Task: estimate the r2SCAN ΔSCF on r2SCAN+rVV10 geometries result for a surface Hf atom (bonded to 5 O, and to As of the adsorbate; 0.9 Å below the adsorbate-free surface's top heavy atom) beside intact adsorbed AsH3 on bare, unpassivated (001) surface of the monoclinic polymorph of HfO2 (adsorbed at an areal density of 0.95/nm²) (remark: its lab check passed, but had no case like this; the surface is metastable, as it has a lower form; its calibration, in a metal, may not carry over; less sure for a transition metal in a compound).
Answer: Hf 4f7/2 core ionization energy (relative to the vacuum level of the surface with no adsorbate, calibrated using one experimental peak) 22.08 eV